DFT results

BiSeCl in Pnma was studied in vdW-DF-C09, where its mean electron mass equals 0.33 electron masses.

The (101) surface of Y5RuCu4 in P4/mmm (10.0 Å film) was studied in HSE06 hybrid DFT, where its computed band gap equals 0.00 eV.

Within DFT (PBEsol), the (010) surface of Ga2AlB2P5 in Cm (5.3 Å film) is found to have a work function of 5.40 eV.

Aluminum at the zinc position (AlZn) (next to 1 Ni, 7 Rh and 6 Zn) in Rh₂NiZn₃ in P3̄m1 (1 in 18) was studied in DFT-LDA, where its density of states within about 0.4 eV of the Fermi level equals 0.471 states/eV per atom.